DFT results

According to DFT (PBEsol), In2AlGaS2Te2 (C2) (remark: doubtful: the cell and its end members may not have kept one structure) has a ΔH_mix relative to InGaSTe (C2) and InAlSTe (C2) of 65.81 meV atom⁻¹.
At the revPBE level, rock-salt BaS (Fm-3m) shows a calculated direct band gap of 2.473 eV. Experiment gives BaS (Fm-3m) a smallest direct gap of 3.94 eV (NaCl structure, 2 K, at X).
At the MACE-MPA-0 (machine-learned potential) level, a GeTiO4(100) slab (P-421m, tetragonal) (thickness t = 6.8 Å) shows an E_surf of 0.79 J/m2.
At the DFT (PBEsol) level, NbTaTiC3 (Imm2, orthorhombic) shows a density of electronic states g(E) within roughly 0.4 eV on either side of the Fermi level of 0.311 states/eV per atom.
At the HSE06@PBE level, alpha-cristobalite GeO2 (P41212) shows a calculated Eg of 5.08 eV. In the lab, GeO2 (rutile, P42/mnm) shows an optical gap of 5.35 eV (direct-allowed transition).
According to DFT (PBEsol), a neutral carbon vacancy in ZrHfC2 (R-3m, rhombohedral) (28 atoms per supercell) has a density of electronic states g(E) within roughly 0.4 eV on either side of the Fermi level of 0.194 states/eV per atom.
At the PBEsol+D3 level, SnGe3Si4C8 (R3m, rhombohedral) (remark: doubtful: it includes the strain energy of another functional's geometry) shows a ΔH_mix relative to SnSiC2 (R3m) and GeSiC2 (R3m) of 16.54 meV atom⁻¹.
At the PBE+D3(BJ) level, BiSb3STeSe4 (Cm) (remark: doubtful: the gap is so narrow that the bands may be inverted) shows an average electron effective mass of 0.14 m_e.
According to PET-OMat-S+D3(BJ) (machine-learned potential), a two-dimensional (2D) nanosheet of MoW2S4Se2 (Cm, monoclinic) (1 monolayer) has a cleavage energy Ecl of 0.53 J/m2.
At the DFT (PBE) level, an AlGaAsSb(11-20) slab (P3m1, trigonal) (thickness t = 6.3 Å) shows an IP of 5.06 eV.
According to GFN1-xTB (tight binding), Si2GeC (P-4m2, tetragonal) has a density of electronic states g(E) within roughly 0.4 eV on either side of the Fermi level of 0.112 states/eV per atom and a highest zone-center phonon frequency of the computed cell of 491.6 cm⁻¹.
At the DFT (PBEsol) level, a neutral magnesium-on-mercury antisite in HgMgS2 (R3m, rhombohedral) (28 atoms per supercell) shows a calculated widest gap in the density of states around EF of 0.853 eV and a calculated E_gap (HOMO-LUMO) of 0.853 eV.